Simulation summary

| Compound | Space group | Case | Functional | Remark | Result | measured |
|---|---|---|---|---|---|---|
| TcRu$_{2}$ | P6$_{3}$/mmc | - | r2SCAN | - | 1/α at 30.4 nm (TDDFT) 18.6 nm; 1/α at 58.4 nm (TDDFT) 3.9 nm; TDDFT reflectance at 30.4 nm 0.57 %; TDDFT reflectance at 58.4 nm 34.9 % | - |
| RbPd$_{2}$Se$_{3}$ | R$\bar{3}$m | - | r2SCAN+rVV10 | - | static dielectric constant ε$_{0}$ 12.5 | - |
| Mg$_{2}$Ge | Pnma | - | r2SCAN | - | magnetization M 0.00 Bohr magnetons per atom | - |
| scheelite-type KReO$_{4}$ | - | gap: HSE06, wavelength: 589, thickness: 500 | r2SCAN with independent particles and HSE06's gap, at long wavelengths | - | long-wavelength refractive index (IPA) 1.83; Δn(ω→0) in the IPA 0.005 | refractive index 1.643 (tetragonal, at 589 nm) |
| KCd$_{4}$V$_{3}$O$_{12}$ | C2/c | - | r2SCAN+rVV10 | - | ρ 5.03 g/cc; formation energy ΔE$_{cp}$ relative to the most competing phases -7 meV per atom; atomization energy per atom 4.90 eV/atom | KCd4V3O12 (distorted scheelite type, Cc): density 4.95 g/cm³ (single crystal) |
| AlB$_{2}$ | P6/mmm | - | PBEsol | - | clean-limit coherence length 969 nm; electron–phonon coupling constant times mean square phonon energy 1473 meV²; Fermi-surface variation of the superconducting energy gap Δ 106 %; intrinsic London penetration depth 26 nm; Allen–Dynes logarithmic average frequency 47.7 meV | - |
| TiRhP | Pnma | - | PBEsol | - | ρ 7.49 g/cc; N(E$_{F}$) 0.17 per eV per atom | - |
| K5AuAs2 | P63/mmc | - | r2SCAN+rVV10 with independent particles and HSE06's gap, at long wavelengths | - | Δn(ω→0) in the IPA 0.675; long-wavelength refractive index (IPA) 2.47 | - |
| PdAu | I4$_{1}$/amd | - | r2SCAN | - | ΔE$_{f}$ -0.11 eV/atom | - |
| La$_{6}$WO$_{12}$ | R$\bar{3}$ | temperature: 300 | Boltzmann equation in PET-MAD, on a structure that the potential relaxed and DFT didn't | - | off-diagonal fraction κ$_{OD}$/κ$_{L}$ at 300 K (phonon Boltzmann transport, MLFF) 16 %; four-phonon scattering fraction for heat-carrying phonons at 300 K (BTE, MLIP) 4 %; phonon mean-free-path at a normalised accumulated thermal conductivity of 0.5 at 300 K (Peierls–Boltzmann equation, ML interatomic potential) 26.1 nm | - |
| TlOCl | R$\bar{3}$m | - | r2SCAN+rVV10 | - | ΔE$_{f}$ -0.89 eV/atom | - |
| Na$_{4}$H$_{2}$Cl | R$\bar{3}$m | - | r2SCAN+rVV10 | - | minimum plasma energy over polarizations 0.08 eV; α$_{sol}$ (flat surface) 67 %; −ε$_{1}$/ε$_{2}$ at 633 nm 0.00; R at 633 nm 5 % | - |
| LaCd2 | P6/mmm | - | r2SCAN | - | ρ 7.53 g/cc; formation energy ΔE$_{cp}$ relative to the most competing phases -41 meV per atom; atomization energy per atom 2.44 eV/atom; N(E$_{F}$) 0.69 per eV per atom | - |
| BAsO$_{3}$ | Cc | - | DD-RSH-CAM with spin-orbit coupling | - | computed E$_{g}$^dir − E$_{g}$ (DD-RSH-CAM) 0.29 eV | - |
| NbNS | Pmmn | - | r2SCAN+D4 | or more | heaviest principal electron mass 50 m0 | - |
| Ca$_{3}$UN$_{4}$ | I4/mmm | - | r2SCAN+rVV10 | - | ρ 5.90 g/cc; formation energy ΔE$_{cp}$ relative to the most competing phases 12 meV per atom; atomization energy per atom 5.53 eV/atom | - |